According to PBEsol (partly with r²SCAN force constants) + T-matrix and Boltzmann transport, the Mg(Sn) defect in tetragonal rutile SnO2 (defects of charge -2 at 1 × 10²⁰ cm⁻³, no scattering by free electrons or holes) (remark: the same calculation in r2SCAN missed its lab check on dopants that give free carriers) has an average phonon-defect relaxation rate 1/τ at 1.5 THz, mass mismatch only of 0.53 ns⁻¹, an average phonon-defect relaxation rate 1/τ at 2 THz, mass mismatch only of 1.7 ns⁻¹, an average phonon-defect relaxation rate 1/τ at 3 THz, mass mismatch only of 11 ns⁻¹, an average phonon-defect relaxation rate 1/τ at 4 THz, mass mismatch only of 36 ns⁻¹, an average phonon-defect relaxation rate 1/τ at 6 THz, mass mismatch only of 49 ns⁻¹ and an average phonon-defect relaxation rate 1/τ at 8 THz, mass mismatch only of 63 ns⁻¹. At the HSE06 (partly with r²SCAN force constants) + T-matrix and Boltzmann transport level, C on Al's site in AlSb (F-43m) (charge +1, no free-carrier scattering, 1e20 defects/cm³) (remark: the same calculation in r2SCAN missed its lab check on dopants that give free carriers) shows an average phonon-defect relaxation rate 1/τ at 0.5 THz, mass mismatch only of 0.00094 ns⁻¹, an average phonon-defect relaxation rate 1/τ at 1 THz, mass mismatch only of 0.018 ns⁻¹, an average phonon-defect relaxation rate 1/τ at 1.5 THz, mass mismatch only of 0.15 ns⁻¹, an average phonon-defect relaxation rate 1/τ at 2 THz, mass mismatch only of 0.86 ns⁻¹ and an average phonon-defect relaxation rate 1/τ at 3 THz, mass mismatch only of 1.6 ns⁻¹. At the r²SCAN + T-matrix and Boltzmann transport level, the Al(Si) defect in diamond cubic Si (No. 227) (defects of charge -1 at 1 × 10²⁰ cm⁻³, no scattering by free electrons or holes) (remark: this method missed its lab check on dopants that give free carriers) shows an average phonon-defect relaxation rate 1/τ at 1 THz, mass mismatch only of 4.1e-05 ns⁻¹, an average phonon-defect relaxation rate 1/τ at 1.5 THz, mass mismatch only of 0.00022 ns⁻¹, an average phonon-defect relaxation rate 1/τ at 2 THz, mass mismatch only of 0.00076 ns⁻¹, an average phonon-defect relaxation rate 1/τ at 3 THz, mass mismatch only of 0.0061 ns⁻¹, an average phonon-defect relaxation rate 1/τ at 4 THz, mass mismatch only of 0.042 ns⁻¹ and an average phonon-defect relaxation rate 1/τ at 6 THz, mass mismatch only of 0.087 ns⁻¹. At the r²SCAN + T-matrix and Boltzmann transport level, the Hf(Ga) defect in beta-Ga2O3 (No. 12) (octahedral Ga site, +1 charge state, free-carrier scattering neglected, defect concentration 1×10²⁰ cm⁻³) (remark: this method missed its lab check on dopants that give free carriers; the longest shear waves are probably too slow) shows an average phonon-defect relaxation rate 1/τ at 1 THz, mass mismatch only of 0.23 ns⁻¹. According to r²SCAN + T-matrix and Boltzmann transport, As on Al's site in zinc-blende AlP (F-43m) (charge +2, no free-carrier scattering, 1e20 defects/cm³) (remark: this method missed its lab check on dopants that give free carriers) has an average phonon-defect relaxation rate 1/τ at 1 THz, mass mismatch only of 0.12 ns⁻¹, an average phonon-defect relaxation rate 1/τ at 1.5 THz, mass mismatch only of 0.77 ns⁻¹, an average phonon-defect relaxation rate 1/τ at 2 THz, mass mismatch only of 3.7 ns⁻¹, an average phonon-defect relaxation rate 1/τ at 3 THz, mass mismatch only of 78 ns⁻¹, an average phonon-defect relaxation rate 1/τ at 4 THz, mass mismatch only of 72 ns⁻¹ and an average phonon-defect relaxation rate 1/τ at 6 THz, mass mismatch only of 40 ns⁻¹. According to PBEsol (partly with r²SCAN force constants) + T-matrix and Boltzmann transport, the Fe(Zn) defect in B4 ZnO (defect conc. 1E20/cm3, q = +1, 5 unpaired e⁻, excl. free-carrier scattering) (remark: the same calculation in r2SCAN missed its lab check on dopants that give free carriers; leaves out scattering by the defect's spin or reorientation; the longest shear waves are probably too slow) has an average phonon-defect relaxation rate 1/τ at 0.5 THz, mass mismatch only of 0.00027 ns⁻¹ and an average phonon-defect relaxation rate 1/τ at 1 THz, mass mismatch only of 0.0041 ns⁻¹. According to PBEsol (partly with r²SCAN force constants) + T-matrix and Boltzmann transport, the Re(Al) defect in alpha-Al2O3 (defect conc. 1E20/cm3, q = +1, 3 unpaired e⁻, excl. free-carrier scattering) (remark: the same calculation in r2SCAN missed its lab check on dopants that give free carriers; leaves out scattering by the defect's spin or reorientation) has an average phonon-defect relaxation rate 1/τ at 2 THz, mass mismatch only of 5.2 ns⁻¹, an average phonon-defect relaxation rate 1/τ at 3 THz, mass mismatch only of 97 ns⁻¹, an average phonon-defect relaxation rate 1/τ at 4 THz, mass mismatch only of 500 ns⁻¹, an average phonon-defect relaxation rate 1/τ at 6 THz, mass mismatch only of 75 ns⁻¹, an average phonon-defect relaxation rate 1/τ at 8 THz, mass mismatch only of 66 ns⁻¹ and an average phonon-defect relaxation rate 1/τ at 12 THz, mass mismatch only of 39 ns⁻¹. At the PBEsol (partly with r²SCAN force constants) + T-matrix and Boltzmann transport level, the H(C) defect in 3C-SiC (No. 216) (1×10²⁰ cm⁻³ defects in the +1 charge state, H displaced on relaxation into an interstitial–vacancy-like pair, without phonon–carrier scattering) (remark: the same calculation in r2SCAN missed its lab check on dopants that give free carriers; from a small supercell, whose images affect the defect strongly) shows an average phonon-defect relaxation rate 1/τ at 2 THz, mass mismatch only of 0.011 ns⁻¹, an average phonon-defect relaxation rate 1/τ at 3 THz, mass mismatch only of 0.056 ns⁻¹, an average phonon-defect relaxation rate 1/τ at 4 THz, mass mismatch only of 0.18 ns⁻¹, an average phonon-defect relaxation rate 1/τ at 6 THz, mass mismatch only of 0.93 ns⁻¹, an average phonon-defect relaxation rate 1/τ at 8 THz, mass mismatch only of 3.7 ns⁻¹ and an average phonon-defect relaxation rate 1/τ at 12 THz, mass mismatch only of 5.2 ns⁻¹. According to r²SCAN + T-matrix and Boltzmann transport, S on As's site in zinc-blende InAs (F-43m) (charge +1, no free-carrier scattering, 1e20 defects/cm³) (remark: this method missed its lab check on dopants that give free carriers; the host's gap nearly or wholly closes in this functional) has an average phonon-defect relaxation rate 1/τ at 0.5 THz, mass mismatch only of 0.0085 ns⁻¹, an average phonon-defect relaxation rate 1/τ at 1 THz, mass mismatch only of 0.19 ns⁻¹, an average phonon-defect relaxation rate 1/τ at 1.5 THz, mass mismatch only of 2.4 ns⁻¹ and an average phonon-defect relaxation rate 1/τ at 2 THz, mass mismatch only of 3.6 ns⁻¹. According to r²SCAN + T-matrix and Boltzmann transport, the Ni(Ge) defect in zinc-blende GeSi (No. 216) (ordered model, charge q = 0, n_def = 1×10²⁰ cm⁻³) (remark: this method missed its lab check; rough, as its electronic state depends on the k-points; the real, disordered material conducts heat much less well) has an average phonon-defect relaxation rate 1/τ at 0.5 THz, mass mismatch only of 0.00036 ns⁻¹, an average phonon-defect relaxation rate 1/τ at 1 THz, mass mismatch only of 0.0060 ns⁻¹, an average phonon-defect relaxation rate 1/τ at 1.5 THz, mass mismatch only of 0.035 ns⁻¹, an average phonon-defect relaxation rate 1/τ at 2 THz, mass mismatch only of 0.14 ns⁻¹, an average phonon-defect relaxation rate 1/τ at 3 THz, mass mismatch only of 1.9 ns⁻¹ and an average phonon-defect relaxation rate 1/τ at 4 THz, mass mismatch only of 4.5 ns⁻¹. At the r²SCAN + T-matrix and Boltzmann transport level, the Y(Ge) defect in rutile GeO2 (No. 136) (defects of charge -1 at 1 × 10²⁰ cm⁻³, no scattering by free electrons or holes) (remark: this method missed its lab check on dopants that give free carriers; rough, as an atom is too loosely held to be harmonic) shows an average phonon-defect relaxation rate 1/τ at 1.5 THz, mass mismatch only of 0.0082 ns⁻¹, an average phonon-defect relaxation rate 1/τ at 2 THz, mass mismatch only of 0.028 ns⁻¹, an average phonon-defect relaxation rate 1/τ at 3 THz, mass mismatch only of 0.19 ns⁻¹, an average phonon-defect relaxation rate 1/τ at 4 THz, mass mismatch only of 1.2 ns⁻¹, an average phonon-defect relaxation rate 1/τ at 6 THz, mass mismatch only of 6.6 ns⁻¹ and an average phonon-defect relaxation rate 1/τ at 8 THz, mass mismatch only of 4.2 ns⁻¹. At the PBEsol (partly with r²SCAN force constants) + T-matrix and Boltzmann transport level, the P(Si) defect in β-Si3N4 (1×10²⁰ cm⁻³ defects in the -1 charge state, P displaced on relaxation into an interstitial–vacancy-like pair, without phonon–carrier scattering) (remark: the same calculation in r2SCAN missed its lab check on dopants that give free carriers; this method makes the pure crystal's conductivity far too high) shows an average phonon-defect relaxation rate 1/τ at 2 THz, mass mismatch only of 0.0017 ns⁻¹, an average phonon-defect relaxation rate 1/τ at 3 THz, mass mismatch only of 0.011 ns⁻¹, an average phonon-defect relaxation rate 1/τ at 4 THz, mass mismatch only of 0.026 ns⁻¹, an average phonon-defect relaxation rate 1/τ at 6 THz, mass mismatch only of 0.21 ns⁻¹, an average phonon-defect relaxation rate 1/τ at 8 THz, mass mismatch only of 0.62 ns⁻¹ and an average phonon-defect relaxation rate 1/τ at 12 THz, mass mismatch only of 0.85 ns⁻¹. At the r²SCAN + T-matrix and Boltzmann transport level, Mo on Al's site in zinc-blende AlAs (F-43m) (charge +1, 2 unpaired electrons, no free-carrier scattering, 1e20 defects/cm³) (remark: this method missed its lab check on dopants that give free carriers; leaves out scattering by the defect's spin or reorientation) shows an average phonon-defect relaxation rate 1/τ at 0.5 THz, mass mismatch only of 0.014 ns⁻¹, an average phonon-defect relaxation rate 1/τ at 1 THz, mass mismatch only of 0.28 ns⁻¹, an average phonon-defect relaxation rate 1/τ at 1.5 THz, mass mismatch only of 2.4 ns⁻¹, an average phonon-defect relaxation rate 1/τ at 2 THz, mass mismatch only of 19 ns⁻¹, an average phonon-defect relaxation rate 1/τ at 3 THz, mass mismatch only of 39 ns⁻¹ and an average phonon-defect relaxation rate 1/τ at 4 THz, mass mismatch only of 23 ns⁻¹. According to PBEsol (partly with r²SCAN force constants) + T-matrix and Boltzmann transport, the Sc(Ga) defect in wurtzite GaN (No. 186) (1 × 10²⁰ neutral defects per cubic centimeter) (remark: the same calculation in r2SCAN missed its lab check; from a small supercell, whose images affect the defect strongly) has an average phonon-defect relaxation rate 1/τ at 1 THz, mass mismatch only of 0.0060 ns⁻¹, an average phonon-defect relaxation rate 1/τ at 1.5 THz, mass mismatch only of 0.031 ns⁻¹, an average phonon-defect relaxation rate 1/τ at 2 THz, mass mismatch only of 0.099 ns⁻¹, an average phonon-defect relaxation rate 1/τ at 3 THz, mass mismatch only of 0.55 ns⁻¹, an average phonon-defect relaxation rate 1/τ at 4 THz, mass mismatch only of 2.6 ns⁻¹ and an average phonon-defect relaxation rate 1/τ at 6 THz, mass mismatch only of 19 ns⁻¹. At the r²SCAN + T-matrix and Boltzmann transport level, the Hf(Zn) defect in ZnInGaO4 (No. 160) (ordered host, 1×10²⁰ defects per cm³ in charge state +2, excluding free-carrier scattering) (remark: this method missed its lab check on dopants that give free carriers; the real, disordered material conducts heat much less well) shows an average phonon-defect relaxation rate 1/τ at 0.5 THz, mass mismatch only of 0.016 ns⁻¹, an average phonon-defect relaxation rate 1/τ at 1 THz, mass mismatch only of 0.34 ns⁻¹, an average phonon-defect relaxation rate 1/τ at 1.5 THz, mass mismatch only of 3.0 ns⁻¹, an average phonon-defect relaxation rate 1/τ at 2 THz, mass mismatch only of 34 ns⁻¹, an average phonon-defect relaxation rate 1/τ at 3 THz, mass mismatch only of 44 ns⁻¹ and an average phonon-defect relaxation rate 1/τ at 4 THz, mass mismatch only of 43 ns⁻¹. At the HSE06 (partly with r²SCAN force constants) + T-matrix and Boltzmann transport level, the As(P) defect in cubic InP (No. 216) (1 × 10²⁰ neutral defects per cubic centimeter) (remark: the same calculation in r2SCAN missed its lab check) shows an average phonon-defect relaxation rate 1/τ at 0.5 THz, mass mismatch only of 0.0068 ns⁻¹, an average phonon-defect relaxation rate 1/τ at 1 THz, mass mismatch only of 0.15 ns⁻¹, an average phonon-defect relaxation rate 1/τ at 1.5 THz, mass mismatch only of 1.5 ns⁻¹, an average phonon-defect relaxation rate 1/τ at 2 THz, mass mismatch only of 6.1 ns⁻¹ and an average phonon-defect relaxation rate 1/τ at 3 THz, mass mismatch only of 2.7 ns⁻¹.